Calculated properties

HfIn₅Ir in #123 was studied in optB88-vdW, where its density of states within about 0.2 eV of the Fermi energy equals 0.447 states/eV per atom.

MoRu₆ in #12 (-1.6% (001) biaxial strain) was studied in GGA-PBEsol, where its density of states within about 0.2 eV of the Fermi energy equals 1.022 states/eV per atom, its E(ε) − E(0) equals 13.22 meV per atom and its average in-plane normal stress (+ tensile, − compressive) equals -9.618 GPa.

Within r2SCAN meta-GGA, CoNi₂Pb in #216 is found to have a density of states within about 0.2 eV of the Fermi energy of 0.843 states/eV per atom, an average v_F of 4.123 10⁵ m/s, a spin polarization around the Fermi energy of -48.60 % and a maximum site-projected spin moment of 1.778 μB.

F₂OSb₂Sr₂Ti₂ in #139 was studied in PBEsol+U, where its density of states within about 0.2 eV of the Fermi energy equals 0.382 states/eV per atom.

C₃La₂Mo₂ in #12 (+3% biaxial strain in (100), no Poisson relaxation) was studied in GGA-PBEsol (remark: doubtful: the average over energy may be far from the value at the Fermi level itself, and can even change the other way), where its density of states within about 0.2 eV of the Fermi energy equals 0.433 states/eV per atom.

Au₃CuZr₂ in #99 was studied in r2SCAN meta-GGA, where its density of states within about 0.2 eV of the Fermi energy equals 0.524 states/eV per atom.

Within r²SCAN+D3(BJ)-ATM, Al₃CuSc₂ in #156 (using the Sc₂CuGa₃ cell parameters) is found to have a density of states within about 0.2 eV of the Fermi energy of 0.366 states/eV per atom.

Within HSE06 hybrid DFT, ScRuIn5 in P4/mmm is found to have a density of states within about 0.2 eV of the Fermi energy of 0.336 states/eV per atom, a VRH shear modulus G of 39.99 GPa, a VRH Young's modulus of 103.4 GPa, a C11 of 147.1 GPa, a C12 of 40.48 GPa and a C13 of 62.80 GPa.

InIrLi₂ in #139 was studied in SG4 (remark: doubtful), where its density of states within about 0.2 eV of the Fermi energy equals 0.365 states/eV per atom and its average v_F equals 7.255 10⁵ m/s.

Mo₂Ru₃W₃ in #6 (pressurized to 15 GPa) was studied in GGA-PBEsol, where its density of states within about 0.2 eV of the Fermi energy equals 0.948 states/eV per atom.

Co₂Fe₃Pt in #164 was studied in GGA-PBEsol, where its density of states within about 0.2 eV of the Fermi energy equals 1.055 states/eV per atom, its spin polarization around the Fermi energy equals -73.55 % and its maximum site-projected spin moment equals 2.725 μB.

HfSn2Se6 in R-3 was studied in rev-vdW-DF2, where its density of states within about 0.2 eV of the Fermi energy equals 0.211 states/eV per atom.